First-principles data

r2SCAN+SOC gives SiP (R-3m) (remark: The undoped crystal's own electrons and holes change the coefficient by 10 μV/K or more up to 10¹⁸ per cm³ at 600 K and up to 10¹⁹ at 900 K, and the second set's often at heavier doping and lower temperature too. Those values hang on the gap, and on giving electrons and holes the same relaxation time. r2SCAN usually makes a gap too narrow. HSE06 gives these bands a gap of 1.09 eV) a σ/τ at zero doping and T = 600 K of 0.011 ×10¹⁸ per Ω m s and a σ/τ at zero doping and T = 900 K of 0.20 ×10¹⁸ per Ω m s.
r2SCAN+SOC gives Li6Nb2O7 (P-1) (remark: The undoped crystal's own electrons and holes change the coefficient by 10 μV/K or more up to 10¹⁹ per cm³ at 600 K and up to 10²⁰ at 900 K, and the second set's often at heavier doping and lower temperature too. Those values hang on the gap, and on giving electrons and holes the same relaxation time. r2SCAN usually makes a gap too narrow. HSE06 gives these bands a gap of 1.28 eV) an undoped electrical conductivity normalised by relaxation time τ (third principal axis, 300 K) of 0.00043 ×10¹⁸ per Ω m s, an undoped electrical conductivity normalised by relaxation time τ (third principal axis, 600 K) of 0.068 ×10¹⁸ per Ω m s and an undoped electrical conductivity normalised by relaxation time τ (third principal axis, 900 K) of 0.40 ×10¹⁸ per Ω m s.
HSE06+SOC predicts that CaRh2Ge2 (I4/mmm) has an undoped electrical conductivity over relaxation time along the a axis at 300 K of 360 ×10¹⁸ per Ω m s, an undoped electrical conductivity over relaxation time along the a axis at 600 K of 360 ×10¹⁸ per Ω m s, an undoped electrical conductivity over relaxation time along the a axis at 900 K of 360 ×10¹⁸ per Ω m s, a σ_c/τ (undoped, 300 K) of 710 ×10¹⁸ per Ω m s, a σ_c/τ (undoped, 600 K) of 710 ×10¹⁸ per Ω m s and a σ_c/τ (undoped, 900 K) of 700 ×10¹⁸ per Ω m s.
HSE06+SOC predicts that YIr4B4 (P42/n) has a σ/τ at zero doping and T = 300 K of 110 ×10¹⁸ per Ω m s, a σ/τ at zero doping and T = 600 K of 110 ×10¹⁸ per Ω m s and a σ/τ at zero doping and T = 900 K of 110 ×10¹⁸ per Ω m s.
r2SCAN+SOC gives Cu2ZrTe2Se (C2/m) (remark: The undoped crystal's own electrons and holes change the coefficient by 10 μV/K or more up to 10¹⁸ per cm³ at 300 K, up to 10¹⁹ at 600 K and up to 10²⁰ at 900 K, and the second set's often at heavier doping and lower temperature too. Those values hang on the gap, and on giving electrons and holes the same relaxation time. r2SCAN usually makes a gap too narrow. HSE06 gives these bands a gap of 0.60 eV) a σ/τ at zero doping and T = 300 K of 0.019 ×10¹⁸ per Ω m s, a σ/τ at zero doping and T = 600 K of 0.51 ×10¹⁸ per Ω m s and a σ/τ at zero doping and T = 900 K of 1.8 ×10¹⁸ per Ω m s.
HSE06+SOC predicts that CdZn4Te4Se (Imm2) has a σ/τ at zero doping and T = 900 K of 5.4e-05 ×10¹⁸ per Ω m s.
r2SCAN+SOC predicts that Bi3AsSe3 (P21/m) (remark: The undoped crystal's own electrons and holes change the coefficient by 10 μV/K or more up to 10¹⁹ per cm³ at 300 K, up to 10²⁰ at 600 K and up to 10²⁰ at 900 K, and the second set's often at heavier doping and lower temperature too. Those values, of which some even have their sign reversed, hang on the gap, and on giving electrons and holes the same relaxation time. r2SCAN usually makes a gap too narrow. HSE06 gives these bands a gap of 0.04 eV) has an undoped electrical conductivity normalised by relaxation time τ (third principal axis, 300 K) of 0.16 ×10¹⁸ per Ω m s, an undoped electrical conductivity normalised by relaxation time τ (third principal axis, 600 K) of 1.3 ×10¹⁸ per Ω m s and an undoped electrical conductivity normalised by relaxation time τ (third principal axis, 900 K) of 4.1 ×10¹⁸ per Ω m s.
r2SCAN+SOC gives Cu2SnS3 (Cmc21) (remark: The undoped crystal's own electrons and holes change the coefficient by 10 μV/K or more up to 10¹⁹ per cm³ at 300 K, up to 10²⁰ at 600 K and up to 10²⁰ at 900 K, and the second set's often at heavier doping and lower temperature too. Those values, of which some even have their sign reversed, hang on the gap, and on giving electrons and holes the same relaxation time. r2SCAN usually makes a gap too narrow. HSE06 gives these bands a gap of 0.70 eV) an undoped electrical conductivity over relaxation time along the a axis at 300 K of 0.33 ×10¹⁸ per Ω m s, an undoped electrical conductivity over relaxation time along the a axis at 600 K of 1.2 ×10¹⁸ per Ω m s, an undoped electrical conductivity over relaxation time along the a axis at 900 K of 2.3 ×10¹⁸ per Ω m s, a ratio of b-axis electrical conductivity to relaxation time at 300 K without doping of 0.55 ×10¹⁸ per Ω m s, a ratio of b-axis electrical conductivity to relaxation time at 600 K without doping of 1.7 ×10¹⁸ per Ω m s and a ratio of b-axis electrical conductivity to relaxation time at 900 K without doping of 3.2 ×10¹⁸ per Ω m s.